Computed values

Crystal, Symmetry, Theory, Remark, Excess enthalpy over a mechanical mixture of Pmmn Mg3PdGa and Pmmn Mg3PdAl [meV atom⁻¹]
ordered Mg3PdAl0.5Ga0.5, Pmm2, PBEsol, doubtful: the cell and its end members may not have kept one structure, 1.126